DFT results

Formula  Space group  Case  Theory  Volume per atom [A^3/atom]
rhombohedral KAgBrI  R3m  at a pressure of 1.5 GPa  MACE-MPA-0+D3(BJ) (machine-learned potential)  30.0